DFT results

| formula | case | functional | remark | result |
|---|---|---|---|---|
| the reaction CH2NH2* → CHNH2* + H* on W(110) | - | harmonic transition-state theory on rev-vdW-DF2 | this method missed its lab check on barriers | log10 k_f(200 °C) in s⁻¹ 8.4; log10 k_f(300 °C) in s⁻¹ 9.2; log10 k_f(400 °C) in s⁻¹ 9.8; log10(k_rev/s⁻¹) at 300 °C, per site at unit coverages 4.6 |
| isolated system of one neutral arsenic atom and one neutral lutetium atom | lowest-lying state found, classical elastic scattering, repulsive part of the interaction, vs. relative kinetic energy | scalar-relativistic Hartree-Fock | not checked against measurements | σ_MT(E = 100 eV) 4.73 Å²; σ_MT(E = 300 eV) 2.98 Å²; σ_MT(E = 1000 eV) 1.67 Å²; σ_MT(E = 3000 eV) 0.936 Å² |